DFT results

With rMS-RPBEl, we obtain for TiNi6Pb (P4/mmm) a volume per atom of 12.5 A^3/atom.

With LDA, we obtain for AlB2-type MoB2 a formation energy per atom of -0.35 eV/atom. As measured, it has a formation enthalpy of -96.2 kJ/mol (hexagonal, 298 K).

With PET-OMat-S (machine-learned potential), we obtain for CaPtPdGe2 (I-4m2) (on the lattice of CaCoPdGe2) a second-order elastic constant C44 of 37.17 GPa, a Poisson's ratio from the Hill-averaged bulk and shear moduli of 0.425, a v_L (polycrystal) of 4.074 km s⁻¹, a transverse sound velocity v_t of the polycrystalline aggregate of 1.472 km s⁻¹ and an elastic Debye temperature θ_D of 190.2 K.

Calculations on InCuPb2O3S (#129) with MACE-MPA-0 (machine-learned potential) (remark: doubtful: it relaxed to a cell whose proportions differ from the given one's by over 8%; without LO-TO splitting) yield a maximum zone-center phonon frequency (no LO-TO splitting) of 553 cm⁻¹.

Calculations on MnPdN2 (I-42d) with r2SCAN yield an a of 4.579 angstrom, a c of 8.468 angstrom and a crystal density of 7.086 g/cc.

Calculations on Mn2SrN3 (#63) ((010) plane strained biaxially by -0.75%) with PBEsol yield a volume per atom of 13.3 A^3/atom.

Calculations on C15 Cr2Ti (P = 8 GPa) with r2SCAN-L yield a N(E) within ~0.2 eV of E_F of 0.534 states/eV per atom.

Calculations on VTa4B6 (#65) with SOGGA11 yield a N(E) within ~0.4 eV of E_F of 0.341 states/eV per atom.

With PBEsol+DMFT, we obtain for Mo3Se2Te4 (P3m1) a max. long-lived d moment (PM state) of 0.074 μB and a largest instantaneous d-shell magnetic moment of 1.779 μB.

Calculations on BiIn4 (#164) ([0001], [11-20] shear strain component = +3.6%) with r2SCAN yield a reflectance at 589 nm of 85.47 %, a refractive index n (λ = 589 nm) of 1.653, an extinction coefficient k at 589 nm of 6.202, a refractive index n (λ = 193 nm) of 0.162 and an extinction coefficient k at 193 nm of 1.902.

With HSE06+D3, we obtain for CSe2 (#136) (initial structure: P41212) a ΔE relative to P42/mnm of -3.06 meV per atom.

With HSE12s, we obtain for MnFe4Pt3Pd4 (Pmmm) (remark: not the ground state; doubtful: the run may have ended in a false, metastable or unconverged electronic or spin state) a magnetic moment of 1.72 μ_B/atom.